Calculated properties

According to PBEsol, Gd3GaO6 (Cm) has a bulk modulus of 53 GPa.